AlY [No. 63]; rev-vdW-DF2 (remark: doubtful: it includes the strain energy of another functional's geometry); formation energy per atom: -0.46 eV atom⁻¹
fluorite-type Ga2Au; r2SCAN+rVV10 (remark: doubtful: it includes the strain energy of another functional's geometry); formation energy per atom: -0.22 eV atom⁻¹
LaScH2I4 [C2/m]; rVV10; formation energy per atom: -1.39 eV atom⁻¹
Sn3In3Au4 [No. 156]; r²SCAN; formation energy per atom: -0.20 eV atom⁻¹
Ca4MgZn3 [I4/mmm]; MS-B86bl (remark: doubtful: it includes the strain energy of another functional's geometry); formation energy per atom: -0.12 eV atom⁻¹
Co4TiZr3Ge4 [No. 8]; PET-OMat-S (machine-learned potential); formation energy per atom: -0.62 eV atom⁻¹
Co20Al3B6 [Fm-3m]; r²SCAN; formation energy per atom: -0.22 eV atom⁻¹
TiCu2Al [P63/mmc]; HSE (remark: doubtful: it includes the strain energy of another functional's geometry); formation energy per atom: -0.23 eV atom⁻¹